[r2SCAN] Co2ZrSiGe (space group Cmmm, no. 65), superlattice period 1 + 1: average distance between Ge and its 5 nearest neighbours = 2.306 angstrom
[PBEsol] CaCoAuSiGe (space group Imm2), 1 + 1 superlattice: average distance between Ge and its 5 nearest neighbours = 2.486 angstrom